Relaxed structures from a DFT study of a vacancy of O at the 180° domain wall on (010) in polar orthorhombic (Pca21) HfO2

They can include metastable forms and reference structures, such as a clean host or a free molecule. Learned potentials proposed many of the starting structures, and made any amorphous part.

The defect with the wall at one place (Hf56O111, charge +2), relaxed in r2SCAN+rVV10:
167
Lattice="5.013 5.2835 0 -5.013 5.2835 0 0.0002 0.0002 35.412" pbc="T T T"
O -1.24 1.361 0.224
O -3.748 6.538 0.227
O 1.266 6.537 0.228
O -1.24 6.644 0.225
Hf 0.04 2.815 1.195
Hf -2.466 5.089 1.198
Hf 2.546 5.089 1.198
Hf 0.041 8.098 1.196
O -3.112 3.308 2.14
O 1.9 3.308 2.14
O -0.604 4.601 2.139
O -0.604 9.884 2.14
O -0.608 1.955 2.912
O -3.112 5.958 2.914
O 1.901 5.958 2.914
O -0.608 7.239 2.913
Hf 0.051 0.174 3.89
Hf 0.051 5.457 3.89
Hf -2.455 7.744 3.892
Hf 2.558 7.744 3.892
O -1.207 3.882 4.849
O -3.713 4.041 4.849
O 1.3 4.041 4.849
O -1.207 9.165 4.849
O 1.297 1.4 5.264
O -1.209 6.524 5.264
O 3.805 6.524 5.264
O 1.297 6.683 5.264
Hf 0.05 2.821 6.229
Hf -2.457 5.108 6.231
Hf 2.555 5.108 6.231
Hf 0.05 8.105 6.229
O -3.118 3.326 7.2
O 1.895 3.326 7.2
O -0.609 4.608 7.199
O -0.609 9.892 7.199
O -0.616 1.973 7.973
O -3.12 5.965 7.973
O 1.893 5.965 7.973
O -0.615 7.257 7.973
Hf 0.029 0.193 8.924
Hf 0.029 5.476 8.923
Hf -2.477 7.751 8.926
Hf 2.536 7.751 8.926
O 1.253 3.92 9.887
O -1.255 4.029 9.885
O 3.758 4.029 9.885
O 1.253 9.203 9.887
O 1.277 1.395 10.328
O -1.229 6.555 10.332
O 3.785 6.556 10.33
O 1.277 6.678 10.329
Hf -0.014 2.839 11.243
Hf -2.52 5.117 11.246
Hf 2.493 5.117 11.247
Hf -0.014 8.121 11.245
O -1.868 3.344 12.247
O 3.143 3.343 12.247
O -4.378 4.618 12.246
O 0.635 4.617 12.247
O 0.611 1.985 13.013
O -1.901 5.975 13.018
O 3.114 5.979 13.014
O 0.607 7.271 13.015
Hf -0.053 0.206 13.938
Hf -0.056 5.481 13.94
Hf -2.564 7.768 13.939
Hf 2.452 7.771 13.941
O 1.218 3.896 14.96
O -1.286 4.072 14.968
O 3.724 4.074 14.962
O 1.22 9.194 14.962
O 1.183 1.256 15.376
O -1.319 1.443 15.359
O 1.186 6.541 15.362
O -1.322 6.726 15.367
Hf -0.051 2.837 16.298
Hf -2.558 5.145 16.295
Hf 2.453 5.144 16.28
Hf -0.057 8.135 16.271
O -1.86 3.38 17.335
O 0.635 4.609 17.318
O 3.159 3.387 17.351
O 0.643 9.886 17.353
O 3.12 5.999 18.034
O 0.599 7.266 18.039
O 0.612 1.984 18.101
O -1.916 6.011 18.066
Hf -0.086 0.211 19
Hf -0.069 5.514 18.962
Hf -2.572 7.802 18.996
Hf 2.386 7.781 18.955
O 1.197 3.943 19.995
O -1.31 4.118 20.014
O 3.704 4.122 20.099
O 1.201 9.188 20.061
O -1.384 1.487 20.351
O 1.153 6.501 20.423
O -1.343 6.777 20.41
O 1.125 1.313 20.568
Hf -0.165 2.927 21.196
Hf -2.572 5.175 21.402
Hf 2.457 5.152 21.39
Hf -0.04 8.103 21.395
O -1.791 3.421 22.436
O 0.76 4.34 22.5
O -4.274 4.62 22.478
O -1.725 8.725 22.543
O 3.399 6.112 22.998
O 0.741 7.117 23.04
O -1.828 6.085 23.07
Hf -0.055 5.387 24.104
Hf 2.467 7.73 24.108
Hf 4.873 5.231 24.175
Hf -2.416 7.783 24.22
O 1.157 3.731 25.099
O -1.356 4.077 25.098
O -3.791 6.418 25.127
O 1.151 9.003 25.136
O 3.655 4.021 25.201
O 1.221 6.384 25.425
O -1.29 1.382 25.468
O -1.272 6.691 25.512
Hf -0.115 2.789 26.519
Hf -2.594 5.094 26.511
Hf 2.409 5.093 26.592
Hf -0.038 8.027 26.592
O 0.63 9.857 27.447
O -1.886 3.338 27.468
O 0.628 4.545 27.487
O -1.84 8.605 27.516
O 0.721 1.862 28.086
O -1.813 5.968 28.155
O 3.195 5.994 28.184
O 0.721 7.153 28.188
Hf -0.032 0.135 29.229
Hf -0.038 5.415 29.249
Hf -2.539 7.722 29.228
Hf 2.485 7.736 29.256
O 1.196 3.828 30.154
O -1.311 4.037 30.167
O 3.707 4.042 30.168
O 1.195 9.12 30.152
O -3.78 6.484 30.534
O -1.258 1.389 30.556
O 1.242 6.491 30.566
O -1.268 6.669 30.551
Hf -0.038 2.798 31.594
Hf -2.553 5.086 31.595
Hf 2.469 5.082 31.593
Hf -0.043 8.081 31.589
O -1.883 3.297 32.51
O 0.624 4.588 32.51
O -1.883 8.577 32.513
O 0.623 9.872 32.509
O 0.662 1.931 33.271
O -1.851 5.951 33.274
O 3.163 5.953 33.274
O 0.654 7.221 33.278
Hf 0.001 0.164 34.286
Hf 0.002 5.448 34.284
Hf -2.504 7.729 34.289
Hf 2.506 7.729 34.286
O -1.215 3.886 35.195
O -3.72 4.011 35.194
O 1.293 4.01 35.193
O -1.215 9.17 35.197

The defect with the wall at one place (Hf56O111, charge +2), relaxed in r2SCAN+rVV10:
167
Lattice="5.013 5.2835 0 -5.013 5.2835 0 0.0002 0.0002 35.412" pbc="T T T"
O -1.215 1.395 0.219
O -3.722 6.556 0.221
O 1.291 6.556 0.222
O -1.215 6.678 0.22
Hf 0.076 2.839 1.134
Hf -2.431 5.118 1.137
Hf 2.582 5.117 1.137
Hf 0.076 8.122 1.136
O -3.081 3.344 2.138
O 1.93 3.344 2.138
O -0.574 4.617 2.138
O -0.573 9.901 2.137
O -0.548 1.985 2.904
O -3.051 5.98 2.905
O 1.964 5.976 2.908
O -0.545 7.271 2.906
Hf 0.116 0.206 3.828
Hf 0.118 5.481 3.831
Hf -2.39 7.772 3.832
Hf 2.626 7.768 3.83
O -1.156 3.895 4.851
O -3.662 4.074 4.853
O 1.348 4.072 4.859
O -1.157 9.193 4.853
O -3.632 6.727 5.25
O -1.121 1.256 5.268
O -1.123 6.541 5.253
O 1.384 6.726 5.258
Hf 0.113 2.837 6.189
Hf -2.391 5.144 6.171
Hf 2.62 5.145 6.186
Hf 0.119 8.135 6.162
O -3.096 3.387 7.242
O 1.923 3.38 7.226
O -0.573 4.609 7.209
O -0.581 9.886 7.244
O -3.058 5.999 7.925
O -0.537 7.266 7.93
O -0.549 1.984 7.992
O 1.979 6.011 7.956
Hf -2.324 7.782 8.845
Hf 0.148 0.211 8.892
Hf -2.378 2.519 8.887
Hf 0.131 5.514 8.853
O -1.135 3.944 9.886
O 1.373 4.119 9.905
O -3.643 4.122 9.99
O -1.139 9.188 9.952
O -3.567 6.771 10.242
O -1.091 6.502 10.314
O 1.405 6.778 10.301
O -1.063 1.312 10.459
Hf 0.228 2.927 11.087
Hf -2.394 5.152 11.281
Hf 2.634 5.176 11.293
Hf 0.102 8.103 11.286
O 1.853 3.421 12.326
O -3.225 3.441 12.433
O -0.697 4.343 12.39
O 4.336 4.62 12.369
O -3.336 6.111 12.89
O -0.678 7.119 12.932
O 1.889 6.084 12.961
Hf 0.116 5.388 13.995
Hf -2.405 7.73 13.999
Hf -4.812 5.231 14.066
Hf 2.477 7.783 14.111
O -1.096 3.731 14.989
O 1.417 4.077 14.989
O 3.852 6.418 15.017
O -1.09 9.004 15.027
O -3.594 4.022 15.091
O -1.16 6.386 15.316
O -3.662 6.666 15.359
O 1.333 6.691 15.403
Hf 0.176 2.79 16.409
Hf 2.656 5.094 16.402
Hf -2.348 5.093 16.483
Hf 0.099 8.028 16.482
O -0.568 9.858 17.337
O -3.112 3.322 17.406
O 1.947 3.338 17.358
O -0.566 4.546 17.377
O -0.66 1.863 17.976
O 1.875 5.969 18.046
O -3.133 5.994 18.075
O -0.66 7.154 18.079
Hf 0.094 0.135 19.12
Hf 0.099 5.416 19.139
Hf -2.424 7.737 19.146
Hf 2.601 7.723 19.119
O -1.134 3.829 20.044
O -1.134 9.121 20.042
O -3.645 4.043 20.058
O 1.372 4.038 20.058
O 3.841 6.485 20.424
O -3.693 6.673 20.447
O 1.33 6.67 20.442
O -1.181 6.492 20.456
Hf 0.1 2.799 21.485
Hf -2.408 5.083 21.483
Hf 2.614 5.087 21.485
Hf 0.104 8.081 21.48
O -3.068 3.294 22.403
O 1.945 3.298 22.4
O -0.563 4.589 22.4
O -0.561 9.873 22.399
O -0.6 1.932 23.162
O -3.102 5.954 23.164
O 1.912 5.952 23.164
O -0.592 7.222 23.168
Hf 0.061 0.165 24.177
Hf 0.06 5.449 24.175
Hf -2.444 7.73 24.177
Hf 2.566 7.729 24.179
O 1.277 3.888 25.086
O -1.231 4.011 25.084
O 3.782 4.012 25.084
O 1.277 9.171 25.087
O -1.204 6.538 25.53
O 3.81 6.539 25.529
O -3.711 6.645 25.526
O 1.302 6.645 25.528
Hf 0.022 2.816 26.497
Hf -2.485 5.09 26.5
Hf 2.528 5.09 26.5
Hf 0.021 8.099 26.498
O -1.838 3.309 27.442
O -4.347 4.602 27.442
O 0.666 4.602 27.442
O -1.839 8.593 27.442
O 0.67 1.956 28.215
O -1.839 5.959 28.217
O 3.174 5.959 28.216
O 0.67 7.24 28.216
Hf 0.011 0.175 29.193
Hf 0.011 5.458 29.193
Hf -2.496 7.745 29.195
Hf 2.517 7.745 29.195
O 1.269 3.883 30.152
O -1.239 4.042 30.152
O 3.775 4.042 30.152
O 1.269 9.166 30.152
O -1.235 1.401 30.566
O -3.743 6.525 30.566
O 1.271 6.525 30.567
O -1.235 6.684 30.566
Hf 0.012 2.822 31.532
Hf -2.493 5.109 31.534
Hf 2.52 5.109 31.534
Hf 0.012 8.106 31.531
O -1.833 3.326 32.503
O -4.342 4.609 32.502
O 0.671 4.609 32.502
O -1.833 8.61 32.503
O 0.678 1.974 33.276
O -1.83 5.966 33.276
O 3.182 5.966 33.276
O 0.678 7.258 33.276
Hf 0.033 0.193 34.226
Hf 0.033 5.477 34.226
Hf -2.474 7.751 34.228
Hf 2.539 7.752 34.229
O -1.19 3.921 35.19
O -3.696 4.03 35.188
O 1.317 4.03 35.188
O -1.191 9.204 35.19

The defect with the wall at one place (Hf56O111, charge +2), relaxed in r2SCAN+rVV10:
167
Lattice="5.013 5.2835 0 -5.013 5.2835 0 0.0002 0.0002 35.412" pbc="T T T"
O -1.258 1.378 0.224
O -3.765 6.548 0.226
O 1.248 6.548 0.226
O -1.258 6.662 0.224
Hf 0.026 2.827 1.167
Hf -2.481 5.104 1.17
Hf 2.532 5.104 1.169
Hf 0.026 8.111 1.167
O -3.13 3.326 2.139
O 1.883 3.326 2.139
O -0.621 4.611 2.139
O -0.622 9.894 2.139
O -0.614 1.974 2.912
O -3.118 5.967 2.913
O 1.894 5.968 2.913
O -0.614 7.257 2.912
Hf 0.043 0.189 3.862
Hf 0.043 5.473 3.862
Hf -2.463 7.756 3.864
Hf 2.55 7.756 3.864
O -1.225 3.898 4.849
O -3.73 4.054 4.849
O 1.283 4.054 4.848
O -1.225 9.18 4.85
O 1.296 1.415 5.263
O -1.209 6.536 5.264
O 3.804 6.536 5.263
O 1.296 6.7 5.264
Hf 0.04 2.834 6.2
Hf -2.468 5.123 6.203
Hf 2.545 5.124 6.205
Hf 0.039 8.116 6.203
O -3.132 3.346 7.202
O 1.882 3.344 7.199
O -0.625 4.617 7.202
O -0.623 9.9 7.201
O -0.617 1.991 7.97
O -3.125 5.977 7.975
O 1.891 5.975 7.975
O -0.619 7.273 7.975
Hf 0.025 0.21 8.895
Hf 0.025 5.488 8.899
Hf -2.485 7.761 8.899
Hf 2.536 7.767 8.9
O 1.249 3.929 9.884
O -1.254 4.036 9.892
O 3.754 4.038 9.885
O 1.251 9.227 9.888
O 1.277 1.411 10.341
O -1.229 6.566 10.334
O 3.786 6.566 10.326
O 1.278 6.701 10.328
Hf -0.017 2.847 11.232
Hf -2.526 5.135 11.23
Hf 2.487 5.133 11.215
Hf -0.023 8.143 11.205
O -1.869 3.359 12.249
O 0.626 4.63 12.232
O 3.149 3.368 12.264
O -4.38 4.622 12.265
O -1.931 5.995 13.023
O 3.104 5.981 12.993
O 0.585 7.284 12.997
O 0.599 1.999 13.057
Hf -0.078 0.213 13.937
Hf -0.061 5.52 13.898
Hf -2.563 7.797 13.932
Hf 2.396 7.775 13.893
O 1.206 3.952 14.921
O -1.302 4.11 14.94
O 3.713 4.113 15.025
O 1.21 9.195 14.989
O -1.371 1.479 15.293
O -1.331 6.77 15.349
O 1.165 6.507 15.362
O 1.139 1.32 15.506
Hf -0.155 2.929 16.125
Hf 2.467 5.149 16.32
Hf -2.564 5.174 16.334
Hf -0.031 8.105 16.326
O -1.787 3.416 17.364
O 0.761 4.345 17.428
O -4.273 4.623 17.407
O -1.724 8.72 17.47
O 3.392 6.104 17.938
O -1.825 6.08 18.005
O 0.738 7.123 17.978
Hf -0.051 5.388 19.037
Hf 2.469 7.729 19.041
Hf 4.876 5.231 19.107
Hf -2.412 7.782 19.151
O 1.161 3.732 20.028
O -1.353 4.076 20.029
O 3.659 4.02 20.132
O -3.789 6.42 20.056
O 1.155 9.005 20.068
O -1.287 1.381 20.401
O 1.224 6.387 20.359
O -1.27 6.69 20.444
Hf -0.112 2.789 21.449
Hf -2.592 5.093 21.443
Hf 2.412 5.093 21.524
Hf -0.036 8.027 21.523
O -1.883 3.339 22.4
O 0.631 4.544 22.419
O -1.837 8.607 22.449
O 0.633 9.856 22.38
O 0.721 1.861 23.015
O -1.813 5.969 23.084
O 3.194 5.995 23.115
O 0.721 7.153 23.118
Hf -0.036 0.133 24.16
Hf -0.042 5.414 24.179
Hf -2.544 7.724 24.159
Hf 2.481 7.739 24.186
O 1.189 3.822 25.091
O -1.318 4.043 25.105
O 3.7 4.048 25.105
O 1.188 9.115 25.09
O -1.261 1.396 25.483
O -3.783 6.477 25.461
O 1.239 6.484 25.493
O -1.271 6.677 25.478
Hf -0.042 2.794 26.53
Hf -2.556 5.091 26.53
Hf 2.467 5.087 26.528
Hf -0.046 8.076 26.525
O -1.865 3.313 27.465
O 0.643 4.572 27.465
O -1.864 8.593 27.468
O 0.642 9.856 27.464
O 0.676 1.912 28.183
O -1.837 5.971 28.186
O 3.177 5.973 28.186
O 0.667 7.203 28.19
Hf -0.027 0.155 29.219
Hf -0.026 5.439 29.218
Hf -2.532 7.738 29.222
Hf 2.478 7.739 29.219
O 1.215 3.858 30.158
O -1.292 4.04 30.158
O 3.721 4.04 30.159
O 1.215 9.143 30.159
O -1.27 1.393 30.56
O -3.778 6.507 30.561
O 1.235 6.507 30.562
O -1.27 6.676 30.562
Hf -0.036 2.811 31.563
Hf -2.541 5.095 31.565
Hf 2.471 5.095 31.566
Hf -0.036 8.094 31.564
O -1.882 3.31 32.508
O 3.132 3.31 32.508
O 0.623 4.6 32.507
O 0.623 9.883 32.508
O 0.641 1.955 33.277
O -1.868 5.959 33.278
O 3.145 5.959 33.277
O 0.641 7.238 33.277
Hf -0.011 0.179 34.257
Hf -0.011 5.463 34.257
Hf -2.518 7.741 34.26
Hf 2.495 7.741 34.26
O -1.234 3.905 35.195
O -3.739 4.02 35.193
O 1.274 4.02 35.193
O -1.234 9.188 35.195

The defect with the wall at one place (Hf56O111, charge +2), relaxed in r2SCAN+rVV10:
167
Lattice="5.013 5.2835 0 -5.013 5.2835 0 0.0002 0.0002 35.412" pbc="T T T"
O -1.262 1.38 0.223
O -3.77 6.551 0.226
O 1.243 6.551 0.226
O -1.262 6.664 0.223
Hf 0.02 2.83 1.168
Hf -2.487 5.108 1.171
Hf 2.526 5.108 1.171
Hf 0.02 8.114 1.167
O -3.14 3.332 2.142
O 1.873 3.332 2.142
O -0.631 4.613 2.141
O -0.631 9.897 2.141
O -0.624 1.978 2.911
O -3.128 5.973 2.912
O 1.885 5.973 2.912
O -0.624 7.261 2.911
Hf 0.034 0.194 3.862
Hf 0.035 5.478 3.862
Hf -2.471 7.762 3.865
Hf 2.542 7.762 3.865
O -1.235 3.899 4.857
O -3.74 4.065 4.856
O 1.273 4.065 4.857
O -1.235 9.182 4.857
O 1.286 1.43 5.261
O -1.219 6.535 5.261
O 3.794 6.536 5.262
O 1.286 6.714 5.261
Hf 0.026 2.838 6.206
Hf -2.483 5.135 6.208
Hf 2.531 5.135 6.21
Hf 0.025 8.121 6.206
O -3.173 3.37 7.227
O 1.842 3.369 7.225
O -0.665 4.609 7.226
O 4.35 4.61 7.226
O -0.648 1.986 7.959
O -3.156 6.002 7.958
O 1.858 6.001 7.956
O -0.653 7.267 7.956
Hf 0.028 0.21 8.899
Hf 0.026 5.492 8.899
Hf -2.48 7.778 8.902
Hf 2.538 7.784 8.902
O -1.252 3.915 9.928
O -3.753 4.089 9.924
O 1.258 4.079 9.918
O -1.246 9.197 9.921
O 1.294 1.443 10.337
O 3.8 6.55 10.329
O -1.214 6.552 10.326
O 1.291 6.734 10.317
Hf 2.528 5.143 11.236
Hf 0.024 8.138 11.236
Hf 0.026 2.851 11.257
Hf -2.482 5.153 11.257
O -3.163 3.388 12.274
O 1.873 3.366 12.272
O -0.644 4.638 12.263
O 4.358 4.637 12.29
O 1.855 6.013 12.999
O -0.633 7.315 13.033
O -0.62 2.016 13.053
O -3.133 5.998 13.091
Hf 0.015 5.538 13.925
Hf 2.489 7.755 13.93
Hf 0.021 0.201 13.956
Hf -2.484 7.792 13.965
O 1.233 3.985 14.912
O -1.279 4.064 14.916
O 3.746 4.036 15.006
O 1.243 9.219 14.986
O 3.761 6.561 15.349
O -1.226 6.58 15.389
O 1.279 6.669 15.396
O 1.268 1.475 15.525
Hf -0.121 2.934 16.12
Hf 2.514 5.115 16.317
Hf -2.528 5.158 16.336
Hf 0.007 8.104 16.327
O -1.806 3.365 17.334
O 0.726 4.372 17.399
O -4.307 4.664 17.376
O -1.754 8.677 17.433
O -1.84 6.037 18.042
O 3.325 6.048 17.998
O 0.694 7.155 18.026
Hf -0.036 5.39 19.047
Hf 4.891 5.236 19.121
Hf 2.474 7.714 19.052
Hf -2.391 7.762 19.151
O 1.186 3.741 20.009
O -1.332 4.052 20.021
O 3.684 3.999 20.123
O -3.784 6.438 20.076
O 1.174 9.022 20.063
O -1.271 1.367 20.415
O 1.237 6.399 20.38
O -1.256 6.67 20.458
Hf -0.085 2.784 21.44
Hf -2.57 5.08 21.445
Hf 2.432 5.083 21.52
Hf -0.016 8.023 21.52
O -1.868 3.327 22.394
O 0.643 4.542 22.41
O -1.827 8.595 22.441
O 0.645 9.852 22.377
O 0.726 1.859 23.019
O -1.809 5.958 23.091
O 3.197 5.982 23.119
O 0.723 7.153 23.125
Hf -0.025 0.129 24.16
Hf -0.03 5.409 24.177
Hf -2.533 7.718 24.158
Hf 2.492 7.733 24.184
O 1.2 3.82 25.088
O -1.306 4.037 25.102
O 3.711 4.041 25.102
O 1.2 9.112 25.088
O -1.251 1.391 25.483
O -3.773 6.475 25.461
O 1.249 6.481 25.493
O -1.261 6.67 25.478
Hf -0.033 2.791 26.528
Hf -2.547 5.086 26.529
Hf 2.476 5.082 26.526
Hf -0.037 8.073 26.522
O -1.857 3.309 27.463
O 0.65 4.57 27.463
O -1.857 8.589 27.466
O 0.648 9.854 27.462
O 0.68 1.91 28.182
O -1.833 5.968 28.186
O 3.181 5.97 28.185
O 0.671 7.2 28.189
Hf -0.023 0.153 29.218
Hf -0.022 5.437 29.216
Hf -2.529 7.737 29.22
Hf 2.481 7.737 29.218
O 1.218 3.856 30.157
O -1.29 4.039 30.157
O 3.723 4.039 30.158
O 1.218 9.141 30.158
O -1.268 1.392 30.558
O -3.776 6.506 30.56
O 1.238 6.506 30.561
O -1.268 6.674 30.561
Hf -0.035 2.811 31.561
Hf -2.54 5.095 31.564
Hf 2.472 5.095 31.565
Hf -0.035 8.094 31.562
O -1.881 3.31 32.508
O 3.132 3.31 32.508
O 0.623 4.6 32.507
O 0.623 9.884 32.507
O 0.639 1.955 33.276
O -1.87 5.96 33.277
O 3.143 5.961 33.277
O 0.639 7.239 33.276
Hf -0.015 0.181 34.256
Hf -0.015 5.464 34.256
Hf -2.522 7.743 34.259
Hf 2.491 7.743 34.259
O -1.238 3.907 35.196
O -3.743 4.023 35.193
O 1.27 4.022 35.193
O -1.239 9.191 35.196

The defect with the wall at one place (Hf56O111, charge +2), relaxed in r2SCAN+rVV10:
167
Lattice="5.013 5.2835 0 -5.013 5.2835 0 0.0002 0.0002 35.412" pbc="T T T"
O -1.199 1.373 0.22
O -3.707 6.543 0.224
O 1.306 6.543 0.223
O -1.198 6.657 0.22
Hf 0.086 2.824 1.164
Hf -2.421 5.1 1.167
Hf 2.592 5.1 1.167
Hf 0.086 8.107 1.164
O -3.071 3.324 2.138
O 1.942 3.324 2.138
O -0.562 4.607 2.137
O -0.562 9.891 2.137
O -0.552 1.971 2.907
O -3.055 5.967 2.908
O 1.957 5.967 2.908
O -0.552 7.254 2.907
Hf 0.11 0.187 3.858
Hf 0.11 5.471 3.858
Hf -2.395 7.756 3.861
Hf 2.617 7.756 3.861
O -1.157 3.892 4.852
O -3.662 4.06 4.852
O 1.351 4.06 4.851
O -1.157 9.176 4.852
O -1.141 1.247 5.256
O -1.141 6.53 5.256
O -3.649 6.708 5.255
O 1.364 6.707 5.257
Hf 0.106 2.833 6.2
Hf -2.402 5.129 6.204
Hf 2.611 5.129 6.204
Hf 0.106 8.116 6.202
O -3.091 3.365 7.223
O 1.921 3.365 7.222
O -0.583 4.603 7.222
O -0.582 9.887 7.221
O -0.566 1.975 7.948
O -3.069 5.999 7.949
O -0.563 7.261 7.95
O 1.946 5.995 7.952
Hf 0.118 0.207 8.891
Hf 0.12 5.484 8.894
Hf -2.387 7.78 8.896
Hf 2.629 7.777 8.894
O -1.153 3.898 9.92
O -3.659 4.087 9.921
O 1.351 4.084 9.927
O -1.154 9.194 9.921
O -1.116 1.259 10.327
O -1.118 6.545 10.315
O -3.627 6.737 10.312
O 1.388 6.736 10.317
Hf -2.388 5.152 11.239
Hf 0.123 8.142 11.229
Hf 0.116 2.845 11.253
Hf 2.623 5.153 11.251
O -3.089 3.393 12.301
O 1.93 3.386 12.289
O -0.564 4.623 12.271
O -0.576 9.898 12.303
O -3.058 6.008 12.996
O 1.974 6.02 13.02
O -0.542 7.281 13.002
O -0.55 1.998 13.056
Hf 0.123 5.531 13.918
Hf -2.337 7.789 13.915
Hf 0.134 0.222 13.956
Hf -2.387 2.524 13.953
O -1.145 3.969 14.937
O -3.655 4.116 15.027
O 1.366 4.12 14.953
O -1.149 9.209 15.007
O -3.581 6.76 15.322
O -1.098 6.53 15.399
O 1.393 6.772 15.37
O -1.082 1.34 15.511
Hf 0.22 2.95 16.142
Hf -2.403 5.151 16.326
Hf 0.095 8.121 16.338
Hf 2.628 5.184 16.357
O 1.907 3.392 17.343
O -3.156 3.412 17.415
O -0.643 4.401 17.415
O 4.392 4.678 17.392
O -3.271 6.077 18.011
O 1.881 6.043 18.055
O -0.633 7.207 18.066
Hf -4.875 5.269 19.144
Hf 0.034 5.431 19.085
Hf -2.467 7.727 19.076
Hf 2.4 7.786 19.14
O -1.079 1.418 19.964
O 1.201 3.823 19.995
O -1.32 4.052 20.007
O 3.72 4.024 20.082
O 1.194 9.1 20.112
O -1.196 6.544 20.442
O -3.688 6.563 20.48
O 1.319 6.593 20.492
Hf -0.011 2.754 21.429
Hf 2.439 5.02 21.472
Hf -2.481 5.091 21.494
Hf -0.045 8.036 21.535
O -1.835 3.255 22.357
O 0.658 4.531 22.381
O -1.868 8.554 22.418
O 0.681 9.822 22.419
O 3.25 5.978 23.012
O 0.698 1.901 23.117
O -1.79 5.943 23.148
O 0.691 7.16 23.158
Hf 0.01 0.134 24.156
Hf 0.007 5.404 24.196
Hf -2.515 7.709 24.193
Hf 2.513 7.726 24.157
O 1.233 3.823 25.102
O -1.274 4.017 25.093
O 3.74 4.03 25.084
O 1.242 9.106 25.098
O -1.234 1.377 25.456
O -3.739 6.469 25.493
O 1.288 6.469 25.491
O -1.223 6.65 25.505
Hf -0.007 2.775 26.527
Hf -2.506 5.071 26.532
Hf 2.512 5.072 26.528
Hf 0.007 8.066 26.523
O -1.821 3.295 27.463
O 0.684 4.557 27.462
O -1.817 8.58 27.46
O 0.685 9.844 27.466
O 0.714 1.907 28.188
O -1.8 5.953 28.196
O 3.226 5.962 28.182
O 0.714 7.189 28.186
Hf 0.024 0.145 29.219
Hf 0.021 5.427 29.216
Hf -2.484 7.727 29.219
Hf 2.526 7.726 29.222
O 1.266 3.849 30.157
O -1.242 4.028 30.157
O 3.771 4.03 30.155
O 1.266 9.132 30.158
O -1.22 1.382 30.56
O -3.727 6.498 30.561
O 1.286 6.497 30.558
O -1.219 6.666 30.561
Hf 0.016 2.802 31.561
Hf -2.489 5.087 31.565
Hf 2.523 5.086 31.564
Hf 0.016 8.085 31.562
O -1.828 3.302 32.507
O -4.337 4.592 32.505
O 0.676 4.591 32.505
O -1.828 8.586 32.506
O 0.696 1.948 33.275
O -1.813 5.952 33.276
O 3.2 5.952 33.275
O 0.697 7.231 33.274
Hf 0.046 0.174 34.255
Hf 0.046 5.457 34.255
Hf -2.461 7.734 34.259
Hf 2.552 7.734 34.258
O -1.175 3.899 35.193
O -3.68 4.016 35.19
O 1.333 4.016 35.19
O -1.176 9.183 35.193
